DFT results

We ran PBEsol + Landauer transport on the CsCl-type NiAl Σ3 (111)[1-10] symmetric tilt boundary with W replacing Al (GB solute coverage = 3.52 atoms nm⁻²) (remark: the same calculation in r2SCAN missed its lab check on pure metals' clean boundaries; may not be converged) and found that its solute-induced increase in specific grain boundary resistance is 0.536 fΩ m², its resistance–area product (RA) is 1.22 fΩ m², its mean electron reflectance is 56.8 % and its areal Landauer conductance is 0.4678 ×10¹⁵ S/m².
When B-decorated Σ3 (112)[1-10] coherent twin boundary of bcc W (at interstitial sites, 2.71 atoms nm⁻² of solute) is calculated with PBEsol + spin-orbit coupling + Landauer transport (remark: the same calculation in r2SCAN missed its lab check on pure metals' clean boundaries; may not be converged), the solute-induced increase in specific grain boundary resistance is 0.17 fΩ m², the resistance–area product (RA) is 1.35 fΩ m², the mean electron reflectance is 51.4 % and the areal Landauer conductance is 0.3796 ×10¹⁵ S/m².
We ran LAK + Landauer transport on the Ta-doped Σ3 (111)[1-10] coherent twin grain boundary of fcc Ir (dopant on Ir site, 5.21 dopant atoms/nm²) (remark: the same calculation in r2SCAN missed its lab check on pure metals' clean boundaries; may not be converged) and found that its solute-induced increase in specific grain boundary resistance is 0.323 fΩ m², its resistance–area product (RA) is 0.422 fΩ m², its mean electron reflectance is 44.0 % and its areal Landauer conductance is 1.041 ×10¹⁵ S/m².